Calculated properties

Q: What does DFT-PBEsol give for BaCuAlSi2 (I-4m2)?
A: The ΔE_f is -0.35 eV per atom.

Task: estimate the MACE-MPA-0 (machine-learned potential) result for MgRhPdZn (#216).
Answer: ΔE_f -0.58 eV per atom

Q: What does PET-OMat-S (machine-learned potential) give for Ag2SiSe3 (#14) (uniaxial [010] strain of -3.6%)?
A: The atomic volume is 24.9 Å³/atom.

Task: estimate the optB88-vdW result for HfTiAuCu (P4mm) (remark: doubtful: it includes the strain energy of another functional's geometry).
Answer: ΔE_f -0.36 eV per atom

Q: What does HISS give for YScSbAsO8 (#119)?
A: The aggregate shear-wave velocity V_S is 3.618 km s⁻¹ and the θ_D from the mean sound velocity is 515.1 K.

Task: estimate the DFT-PBEsol result for Ba4P2O (#64).
Answer: atomic volume 30.6 Å³/atom

Task: estimate the DFT (LDA) result for Ti3S2Te4 (#156).
Answer: density of states within about 0.2 eV of the Fermi energy 0.462 states/eV per atom

Q: What does SevenNet-0 (machine-learned potential) give for TiCu2Al (#216)?
A: The ΔE_f is -0.14 eV per atom.

Q: What does DFT-HSE06 give for GaAl5N4P2 (#156)?
A: The calculated E_gap is 0.00 eV.

Task: estimate the DFT (LDA) result for vulcanite CuTe (Pmmn).
Answer: average v_F 7.309 10⁵ m/s

Q: What does DFT-HSE06 give for Li2ZnSiS4 (#121)?
A: The calculated minimum direct band gap is 4.119 eV and the directional harmonic mean hole mass ⟨1/m_h*⟩⁻¹ is 1.160 m_0.

Q: What does DFT (LDA) give for BaSr2Ca2Mg (#119)?
A: The calculated E_gap is 0.00 eV.